Calculated properties

defect chalcopyrite HgAl2Te4 by PET-MAD-S 1.6 (machine-learned potential) → elastic constant C44 25.98 GPa, Poisson's ratio (Hill average) 0.256, longitudinal speed of sound in a polycrystal 3.127 km/s, transverse speed of sound in a polycrystal 1.790 km/s, elastic Debye temperature 184.8 K
YLi2B2C (I4/mmm, tetragonal) by PET-OMat-S (machine-learned potential) → elastic constant C44 26.07 GPa, Poisson's ratio (Hill average) 0.295
VWCS (R3m, rhombohedral) by PET-MAD-S 1.6 (machine-learned potential) → elastic constant C44 90.92 GPa, Poisson's ratio (Hill average) 0.324, longitudinal speed of sound in a polycrystal 5.396 km/s, transverse speed of sound in a polycrystal 2.754 km/s, elastic Debye temperature 395.5 K
rock-salt calcium monoselenide (Fm-3m, cubic) by LDA → elastic constant C44 28.40 GPa, Poisson's ratio (Hill average) 0.231, longitudinal speed of sound in a polycrystal 5.150 km/s, transverse speed of sound in a polycrystal 3.047 km/s, elastic Debye temperature 346.4 K
Sr2ZnN2 (I4/mmm) by PBEsol → elastic constant C44 22.30 GPa, highest zone-centre vibration of the computed cell 662.7 cm⁻¹, Poisson's ratio (Hill average) 0.279, longitudinal speed of sound in a polycrystal 5.050 km/s, transverse speed of sound in a polycrystal 2.796 km/s, elastic Debye temperature 349.9 K
GaAlN2 (R3m) by PET-OMAD-S (machine-learned potential) → elastic constant C44 92.81 GPa, Poisson's ratio (Hill average) 0.260, Vickers hardness (empirical estimate) 16.20 GPa, longitudinal speed of sound in a polycrystal 8.363 km/s, transverse speed of sound in a polycrystal 4.761 km/s, elastic Debye temperature 709.8 K
ScMg (Pm-3m), on the lattice of ScAg by PBEsol → elastic constant C44 69.97 GPa, Drude plasma energy (mean over directions) 4.409 eV, resistivity times mean free path, ρλ (mean over directions) 9.191 10⁻¹⁶ Ω m², Poisson's ratio (Hill average) 0.314
AlBAs2 (P-4m2, tetragonal) by PET-OMAD-S (machine-learned potential) → elastic constant C44 63.60 GPa, Poisson's ratio (Hill average) 0.259, Vickers hardness (empirical estimate) 7.891 GPa, longitudinal speed of sound in a polycrystal 6.096 km/s, transverse speed of sound in a polycrystal 3.479 km/s, elastic Debye temperature 438.9 K
Cu3Sn (Pm-3m, cubic) by PBEsol → elastic constant C44 54.50 GPa, Poisson's ratio (Hill average) 0.343, longitudinal speed of sound in a polycrystal 4.540 km/s, transverse speed of sound in a polycrystal 2.220 km/s, elastic Debye temperature 309.1 K [expt.: Cu3Sn (phase not stated): Poisson's ratio 0.299 (298 K)]
BAl2P2As (P3m1) by PET-MAD-S 1.6 (machine-learned potential) → elastic constant C44 54.23 GPa, Poisson's ratio (Hill average) 0.234, Vickers hardness (empirical estimate) 9.103 GPa, longitudinal speed of sound in a polycrystal 7.551 km/s, transverse speed of sound in a polycrystal 4.448 km/s, elastic Debye temperature 556.8 K
In3P2As (I-4m2) by PET-OMat-S (machine-learned potential) → elastic constant C44 38.64 GPa, Poisson's ratio (Hill average) 0.272, Vickers hardness (empirical estimate) 4.390 GPa, longitudinal speed of sound in a polycrystal 4.374 km/s, transverse speed of sound in a polycrystal 2.449 km/s, elastic Debye temperature 268.9 K
AuBaAs (P-6m2, hexagonal) by SevenNet-0 (machine-learned potential) → elastic constant C44 14.98 GPa, Poisson's ratio (Hill average) 0.337, longitudinal speed of sound in a polycrystal 2.973 km/s, transverse speed of sound in a polycrystal 1.475 km/s, elastic Debye temperature 161.5 K
ScInAlN3 (P3m1, trigonal) by SevenNet-0 (machine-learned potential) → elastic constant C44 77.45 GPa, Poisson's ratio (Hill average) 0.326, longitudinal speed of sound in a polycrystal 6.873 km/s, transverse speed of sound in a polycrystal 3.495 km/s, elastic Debye temperature 523.1 K
Li2CuSn (F-43m, cubic) by PBEsol → elastic constant C44 59.13 GPa, Poisson's ratio (Hill average) 0.241, longitudinal speed of sound in a polycrystal 4.457 km/s, transverse speed of sound in a polycrystal 2.602 km/s, elastic Debye temperature 348.3 K
AlBN2 (R3m, rhombohedral) by PET-OMAD-S (machine-learned potential) → elastic constant C44 139.1 GPa, Poisson's ratio (Hill average) 0.251, Vickers hardness (empirical estimate) 22.42 GPa, longitudinal speed of sound in a polycrystal 11.59 km/s, transverse speed of sound in a polycrystal 6.678 km/s, elastic Debye temperature 1095 K
CsCl-type YAu by r2SCAN → elastic constant C44 34.80 GPa, Drude plasma energy (mean over directions) 5.524 eV, resistivity times mean free path, ρλ (mean over directions) 12.27 10⁻¹⁶ Ω m², Poisson's ratio (Hill average) 0.346, longitudinal speed of sound in a polycrystal 3.664 km/s, transverse speed of sound in a polycrystal 1.776 km/s